Calculated properties

[B2GP-PLYP-D3(BJ)//ωB97X-D3(BJ)] electron-induced loss of a singly charged fluorine cation from gas-phase NbF4Cl leaving neutral NbF3Cl and 2 free electrons (remark: not checked against measurements): thermochemical threshold at 0 K = 22.50 eV
[r2SCAN] amorphous In-Ga-Zn oxide (In:Ga:Zn = 2:2:1), O atom (bonded to 2 In and 1 Ga; 3.89 Å from the defect) at interstitial H (charge +1; as a hydroxyl; nearest metals Ga at 2.3 Å, Ga at 2.4 Å, Ga at 2.6 Å, Zn at 2.7 Å and In at 2.7 Å) (remark: such values missed their lab check; a learned potential made the glass): ¹⁷O quadrupolar coupling constant C_Q = 4.83 MHz, quadrupole asymmetry parameter η = 0.43
[rev-vdW-DF2] Mo(110) with adsorbed NHNH (remark: this method missed its lab check on binding energies): adsorption Gibbs free energy ΔG_ads(T, p) at T = 200 °C and p = 10 Pa, harmonic approximation = -2.41 eV, adsorption Gibbs free energy ΔG_ads(T, p) at T = 300 °C and p = 10 Pa, harmonic approximation = -2.15 eV, adsorption Gibbs free energy ΔG_ads(T, p) at T = 400 °C and p = 10 Pa, harmonic approximation = -1.89 eV
[r²SCAN+rVV10] pyrrole adsorbed on a free monolayer of MoS2, molecular adsorbate, areal density 0.72 nm⁻²: sum of the net atomic Bader charges over the adsorbate = 0.06 e, vacuum-level change caused by the adsorbate = -0.13 eV
[PBE0-D3(BJ)//ωB97X-D3(BJ)] gas-phase reaction RuCp2 + Si(OH)3(Si(OH)3) → Ru(Si(OH)3)Cp + Si(OH)3(cyclo[CHCHCHCHCH]), second reactant: a molecular model of an oxygen vacancy, which is an Si-Si bond; surface modeled: silica (remark: not checked against measurements): ΔHTS (298 K, singlet, step 2 of 2, vs. separated reactants) = 129.0 kJ mol⁻¹
[r2SCAN] wurtzite GaN with Zn on 16.7% of the cation sites and Zr on 16.7% of the cation sites, (0001) film at 0% biaxial strain, one quasi-random Ga32Zn8Zr8N48 cell (remark: not checked against measurements): kt^2 = 7.3 %
[PBEsol] interface between bcc tantalum (110) and fcc rhodium (111), written bottom/top, 9:11 surface unit cells matched, mismatch strain up to 0.3%, each crystal twisted by 5° from the previous one (close-packed rows) (remark: the same calculation in r2SCAN missed its lab check; an idealized interface): work of adhesion between the lower Ta and the upper Rh = 5.72 J m-2
[r2SCAN] Si-site Ti at the (131) twin boundary in the C54 phase of TiSi2, one antisite atom per 0.73 nm², with a the shortest axis and c the longest (remark: not checked against measurements): Rice-Wang change in work of separation per antisite atom, with the antisite atom at its most stable site on either fracture surface (negative = embrittling) = -0.05 eV, ΔW_sep/A, antisite atom at its most stable site on either fracture surface = -0.01 J m-2, free-surface segregation energy of an antisite atom from a substitutional site in bulk TiSi2 to its most stable site on either fracture surface (negative if bound) = -1.04 eV